{"formula": "wurtzite GaN", "sg": "P63mc", "case": "Cr on Ga's site, charge +1, spin 1, about C3v symmetry, nucleus: Ga with 4 N at 1.94 to 1.99 Å, 3.2 Å from the atom with the most spin, mean of 3 alike", "xc": "r2SCAN on HSE06 geometries", "quadrupole coupling eQVzz/h of ⁶⁹Ga [MHz]": 13.5, "net spin on the atom (in its Voronoi cell) [electrons]": 0.007}